Calculated properties

formula & symmetry & case & method & remark & result \\
\hline
bare (010) surface of NiSi (space group Pnma, b < a and b < c) & - & C atom (bonded to H, 2 C and Ru, and to Ni of the surface) of intact adsorbed Ru(EtCp)2, surface coverage 0.44 nm⁻² & r²SCAN on r²SCAN+rVV10 geometries & the thin slab distorts; the surface is metastable, as it has a lower form; partly dissociated, with a bond stretched by over 18% & ground-state q_Bader(C) -0.23 e; atoms-in-molecules (AIM) charge on C with the core vacancy present and its charge counted -1.18 e; increase in the adsorbate's Bader electron population with the core hole (an overestimate of the charge transfer) 0.74 \\
wurtzite cadmium monosulfide & - & Au_i & HSE06 hybrid DFT & - & d_min(Au–S), q = +1 2.28 angstrom \\
α-aluminum(III) oxide & R-3c & Cu_i-Mg_Al, charge +1, spin 1/2, about C1 symmetry, nucleus: Mg with 6 O at 1.91 to 2.08 Å and 1 Cu at 2.20 Å, part of the defect, 2.2 Å from the atom with the most spin & PBEsol on HSE06 geometries & - & ²⁵Mg quadrupolar coupling constant C_Q 0.71 MHz; N↑ − N↓ in the atom's Voronoi cell -0.002 electrons \\
W & Im-3m & ordered alloy with Nb on 1 of 16 W sites, neutral W15Nb cell of symmetry Pm-3m, in tension along [100], other stresses relaxed & r2SCAN meta-GGA & - & stored elastic energy at 1% elongation 2.2 meV/atom; stored elastic energy at 2.5% elongation 13.3 meV/atom; stored elastic energy at 5% elongation 49.1 meV/atom; stored elastic energy at 7.5% elongation 102.0 meV/atom; stored elastic energy at 10% elongation 167.1 meV/atom; stored elastic energy at 12.5% elongation 238.2 meV/atom \\